DFT results

When a substitutional Zn impurity at the In site neighboring a substitutional N impurity at the O site in c-In2O3 (charge +3, C1 symmetry, local vibrational mode: the 3rd highest of 3) is calculated with r²SCAN, the fraction of the mode's kinetic energy on one O atom 1.35 Å from the defect N atom is 0.40, the fraction of the mode's kinetic energy on one O atom 1.34 Å from the defect N atom is 0.37 and the fraction of the mode's kinetic energy localized on the defect's N atom is 0.19.